Task: estimate the DD-RSH-CAM result for Ba on In's site in zinc-blende InP in F-43m.
Answer: distance from the Ba atom to its nearest neighbour, P (charge +1) 2.95 Å, displacement of the Ba atom from the lattice site (charge +1) 1.23 Å, distance from the Ba atom to its nearest neighbour, P (charge 0) 2.88 Å, displacement of the Ba atom from the lattice site (charge 0) 1.04 Å, distance from the Ba atom to its nearest neighbour, P (charge -1) 2.88 Å and displacement of the Ba atom from the lattice site (charge -1) 0.92 Å